{"compound": "alpha-quartz silica", "space_group": "#154", "system": "C–Sn complex (CSi–SnSi), charge +1, C1 symmetry", "method": "DFT (r2SCAN)", "mean distance from C to 3 O neighbours (for the defect's C) [Å]": 1.280, "net spin moment [μB]": 1}